{"compound": "SrCu4O3", "space_group": "Pbcn", "method": "r2SCAN", "volume [Å³/atom]": 13.9}
{"compound": "LaHfO2(AsO4)", "space_group": "Pc", "method": "r2SCAN+rVV10", "volume [Å³/atom]": 12.6}
{"compound": "rhombohedral GeSbTe3", "space_group": "R3m", "method": "vdW-DF-cx", "volume [Å³/atom]": 29.1}
{"compound": "orthorhombic K2VO2S", "space_group": "Cmcm", "method": "r2SCAN+rVV10", "volume [Å³/atom]": 17.9}
{"compound": "ScTi4P5", "space_group": "R-3m", "method": "r2SCAN+rVV10", "volume [Å³/atom]": 16.0}
{"compound": "SrSc3As3", "space_group": "P4/mmm", "method": "r2SCAN", "volume [Å³/atom]": 25.0}
{"compound": "monoclinic YGe3N3", "space_group": "P2_1/c", "method": "r2SCAN", "volume [Å³/atom]": 16.3}
{"compound": "orthorhombic Ti2RuO5", "space_group": "Pmn2_1", "method": "r2SCAN+U", "volume [Å³/atom]": 10.7}